Simulation summary

In-Ga-Zn oxide (amorphous, 2:1:3 metal atomic ratio), Ga atom (bonded to 4 O at 1.81 to 1.86 Å), pristine structure from quench run 5 | LAK on r2SCAN geometries (remark: such values missed their lab check; a learned potential made the glass) | C_Q(⁷¹Ga): 18.3 MHz